According to r2SCAN+rVV10, orthorhombic Cs2MgS3 (space group Pbcm) has a theoretical VBM–CBM gap of 2.41 eV.
According to HSE06+D3, Cs3TlW2S8 (space group Pc) has a theoretical smallest direct gap of 2.91 eV, a theoretical fundamental gap including spin–orbit effects of 2.85 eV, a mass per unit volume of 4.76 g/cm3 and an energy relative to competing phases of 39 meV per atom.
According to r2SCAN, rhombohedral Ga2N4W (space group R-3) (no spin) has a theoretical VBM–CBM gap of 2.59 eV.
According to r2SCAN, rhombohedral N6W2Zr3 (space group R-3m) has a bulk elastic modulus of 107 GPa.
According to r2SCAN, trigonal Mg3N14Si4Ta5 (space group P3m1) has a mass per unit volume of 7.74 g/cm3, an energy relative to competing phases of 113 meV per atom, an E_coh of 6.26 eV atom⁻¹ and a total DOS at the Fermi energy of 0.18 per eV per atom.
At the r2SCAN+rVV10 level, the rhombohedral AuS2Y(01-15) surface (space group R-3m) shows a surface energy of 0.62 J/m2.
At the r2SCAN+rVV10 level, the tetragonal Ac2O2Te(102) surface (space group I4/mmm) shows a surface energy of 0.91 J/m2.
At the r2SCAN+rVV10 level, monoclinic ordered Sb2Te0.5Se2.5 (space group C2/m) shows a bulk elastic modulus of 35 GPa.